LuFeSi (lutetium iron silicide) (Cmcm)
functional: GGA-PBEsol
mass density: 9.212 g/cc
average nearest-neighbour interatomic distance: 2.512 Å
cell length a: 3.337 Å
lattice constant b: 10.36 Å
unit-cell parameter c: 5.402 Å
shortest Fe–X distance (X any atom): 2.354 Å

Sr-Ca-Ni compound Sr2Ca3Ni2 (C2/m)
functional: r2SCAN meta-GGA
mass density: 3.090 g/cc
average nearest-neighbour interatomic distance: 2.954 Å
cell length a: 12.93 Å
lattice constant b: 4.061 Å
unit-cell parameter c: 9.344 Å
conventional unit-cell parameter β: 115.2 °

BaPb2GaO4F (I4/mcm)
functional: HSE06 hybrid DFT
mass density: 8.310 g/cc
average nearest-neighbour interatomic distance: 2.193 Å
cell length a: 6.997 Å
unit-cell parameter c: 11.50 Å
mean distance d_avg of the 8 nearest atoms from the Pb site: 2.666 Å

Au2Ga (P63/mmc)
functional: r2SCAN meta-GGA
mass density: 14.99 g/cc
average nearest-neighbour interatomic distance: 2.705 Å
cell length a: 4.578 Å
unit-cell parameter c: 5.658 Å
mean distance d_avg of the 11 nearest atoms from the Ga site: 2.870 Å

ZrAgF6 (zirconium silver fluoride) (Fm-3m)
functional: r2SCAN meta-GGA
mass density: 3.488 g/cc

Sr2Pd3AuBi4 (P-4m2)
functional: r2SCAN meta-GGA
mass density: 9.686 g/cc
average nearest-neighbour interatomic distance: 2.918 Å
cell length a: 4.861 Å
unit-cell parameter c: 11.08 Å
mean distance d_avg of the 4 nearest atoms from the Au site: 2.844 Å

Mg6GeO8 (Fm-3m), -1.6% biaxial strain in the (001) plane
functional: HSE06 hybrid DFT
mass density: 3.995 g/cc
average nearest-neighbour interatomic distance: 1.985 Å
shortest bond length from Mg to its first coordination sphere: 2.061 Å
largest Mg–ligand distance in the first coordination shell: 2.125 Å
out-of-plane strain normal to (001): 1.135 %

NaLi2Rh3Te6 (sodium lithium rhodium telluride) (R-3)
functional: HSE06 hybrid DFT
mass density: 6.642 g/cc
average nearest-neighbour interatomic distance: 2.756 Å
cell length a: 6.988 Å
unit-cell parameter c: 19.71 Å
mean distance d_avg of the 6 nearest atoms from the Te site: 2.864 Å

ordered SnS1.5Se0.5 (C2/m)
functional: r2SCAN+D3(BJ)
mass density: 4.792 g/cc
average nearest-neighbour interatomic distance: 2.592 Å
cell length a: 12.06 Å
lattice constant b: 7.398 Å
unit-cell parameter c: 8.796 Å
conventional unit-cell parameter β: 133.2 °

Zr2CrN (zirconium chromium nitride) (P63/mmc)
functional: r2SCAN meta-GGA
remark: not the ground state
mass density: 6.374 g/cc
average nearest-neighbour interatomic distance: 2.447 Å
cell length a: 3.210 Å
unit-cell parameter c: 14.51 Å
mean distance d_avg of the 3 nearest atoms from the Zr site: 2.278 Å

Al4BAs5 (I-4m2)
functional: HSE06 hybrid DFT
mass density: 3.921 g/cc
average nearest-neighbour interatomic distance: 2.367 Å
cell length a: 3.860 Å
unit-cell parameter c: 28.04 Å
mean distance d_avg of the 4 nearest atoms from the As site: 2.389 Å

Ba3Pb2Ge2 (barium lead germanide) (Immm)
functional: r2SCAN meta-GGA
mass density: 6.366 g/cc
average nearest-neighbour interatomic distance: 3.157 Å
cell length a: 4.526 Å
lattice constant b: 5.178 Å
unit-cell parameter c: 21.63 Å
mean distance d_avg of the 3 nearest atoms from the Pb site: 2.959 Å

In2HfCl6 (indium hafnium chloride) (P-3m1)
functional: r2SCAN+rVV10
mass density: 4.285 g/cc
average nearest-neighbour interatomic distance: 2.622 Å
cell length a: 6.975 Å
unit-cell parameter c: 5.711 Å
mean distance d_avg of the 6 nearest atoms from the Hf site: 2.440 Å

HfH2S2 (C2/m)
functional: r2SCAN+D3(BJ)
mass density: 4.293 g/cc
average nearest-neighbour interatomic distance: 1.819 Å
cell length a: 6.274 Å
lattice constant b: 3.624 Å
conventional unit-cell parameter β: 91.11 °
mean distance d_avg of the 3 nearest atoms from the S site: 2.535 Å

ordered Rb0.25K0.75I (Cmmm)
functional: HSE06 hybrid DFT
mass density: 3.127 g/cc
average nearest-neighbour interatomic distance: 3.587 Å
cell length a: 10.22 Å
lattice constant b: 14.45 Å
unit-cell parameter c: 5.108 Å
mean distance d_avg of the 6 nearest atoms from the K site: 3.596 Å

Fe-Pt-Ni compound Fe6PtNi (Fm-3m), +2.25% biaxial strain in the (110) plane
functional: GGA-PBEsol
mass density: 10.32 g/cc
average nearest-neighbour interatomic distance: 2.529 Å
shortest bond length from Ni to its first coordination sphere: 2.529 Å
largest Ni–ligand distance in the first coordination shell: 2.617 Å
out-of-plane strain normal to (110): -4.267 %

CAsF5N2OSe2 (P21/c)
functional: HSE06+D3
mass density: 3.417 g/cc
average nearest-neighbour interatomic distance: 1.624 Å
cell length a: 8.151 Å
lattice constant b: 10.43 Å
unit-cell parameter c: 10.02 Å
conventional unit-cell parameter β: 118.9 °

AgCdAsS4 (I-4)
functional: r2SCAN meta-GGA
mass density: 3.959 g/cc
average nearest-neighbour interatomic distance: 2.285 Å
cell length a: 6.021 Å
unit-cell parameter c: 9.799 Å
mean distance d_avg of the 4 nearest atoms from the As site: 2.182 Å

V-W-Sn compound VW5Sn2 (P-4m2)
functional: r2SCAN meta-GGA
mass density: 15.24 g/cc
average nearest-neighbour interatomic distance: 2.607 Å
cell length a: 5.111 Å
unit-cell parameter c: 5.037 Å
mean first-shell distance at the W site: 2.939 Å

VCoGe (vanadium cobalt germanide) (P4/nmm)
functional: r2SCAN meta-GGA
mass density: 7.060 g/cc
average nearest-neighbour interatomic distance: 2.381 Å

Ta2Se5 (Cmmm)
functional: r2SCAN meta-GGA
mass density: 6.322 g/cc
average nearest-neighbour interatomic distance: 2.502 Å
cell length a: 5.136 Å
lattice constant b: 15.55 Å
unit-cell parameter c: 4.977 Å
mean first-shell distance at the Se site: 2.541 Å

lead tetrafluoride (C2/c)
functional: HSE06+D3
mass density: 7.637 g/cc
average nearest-neighbour interatomic distance: 2.092 Å
cell length a: 6.825 Å
lattice constant b: 5.056 Å
conventional unit-cell parameter β: 93.84 °
mean distance d_avg of the 4 nearest atoms from the Pb site: 2.092 Å
experiment: PbF4 (I4/mmm): density 6.7 g/cm³

ordered Ta0.75Nb0.25Co2Ga (Pm-3m), spins alternating (111) planes
functional: GGA-PBEsol
mass density: 11.44 g/cc
average nearest-neighbour interatomic distance: 2.536 Å

TiCoB2 (titanium cobalt boride) (P21/c)
functional: r2SCAN meta-GGA
mass density: 5.866 g/cc
average nearest-neighbour interatomic distance: 1.944 Å
cell length a: 5.821 Å
lattice constant b: 4.302 Å
unit-cell parameter c: 5.807 Å
conventional unit-cell parameter β: 90.48 °

Rh7Ag (Fm-3m), +1.2% biaxial strain in the (001) plane
functional: r2SCAN meta-GGA
mass density: 12.06 g/cc
average nearest-neighbour interatomic distance: 2.711 Å
shortest bond length from Rh to its first coordination sphere: 2.711 Å
largest Rh–ligand distance in the first coordination shell: 2.744 Å
out-of-plane strain normal to (001): -1.284 %

rocksalt yttrium nitride (Fm-3m), +0.8% biaxial strain in the (110) plane
functional: HSE06 hybrid DFT
mass density: 5.820 g/cc
average nearest-neighbour interatomic distance: 2.444 Å
shortest bond length from Y to its first coordination sphere: 2.444 Å
largest Y–ligand distance in the first coordination shell: 2.458 Å
out-of-plane strain normal to (110): -0.373 %
experiment: unstrained YN (Fm-3m): density 5.9 g/cm³

xenon (Im-3m)
functional: HSE06+D3
remark: doubtful: the cell may not be fully relaxed
mass density: 2.995 g/cc
average nearest-neighbour interatomic distance: 4.556 Å
cell length a: 5.261 Å
shortest Xe–X distance (X any atom): 4.556 Å
experiment: Xe (fcc, Fm-3m): density 3.781 g/cm³ (0 K)

Ta-Nb-W compound Ta2NbW5 (Fmm2)
functional: r2SCAN meta-GGA
mass density: 17.25 g/cc
average nearest-neighbour interatomic distance: 2.771 Å

antiperovskite Y3TlC (Pm-3m)
functional: r2SCAN meta-GGA
mass density: 6.779 g/cc
average nearest-neighbour interatomic distance: 2.658 Å
cell length a: 4.910 Å
mean distance d_avg of the 2 nearest atoms from the Y site: 2.455 Å

BaGa2In2O7 (R32)
functional: HSE06 hybrid DFT
mass density: 4.255 g/cc
average nearest-neighbour interatomic distance: 1.928 Å
cell length a: 5.798 Å
unit-cell parameter c: 24.87 Å
mean distance d_avg of the 3 nearest atoms from the In site: 1.982 Å

Cr-Au-Pd compound CrAuPd6 (P4/mmm)
functional: GGA-PBEsol
remark: not the ground state
mass density: 12.60 g/cc
average nearest-neighbour interatomic distance: 2.707 Å
cell length a: 5.516 Å
unit-cell parameter c: 3.845 Å
mean distance d_avg of the 12 nearest atoms from the Au site: 2.771 Å

YScGaN3 (yttrium scandium gallium nitride) (Imm2)
functional: GGA-PBEsol
mass density: 5.771 g/cc
average nearest-neighbour interatomic distance: 2.190 Å
cell length a: 3.195 Å
lattice constant b: 4.661 Å
unit-cell parameter c: 9.492 Å
mean distance d_avg of the 6 nearest atoms from the Ga site: 2.242 Å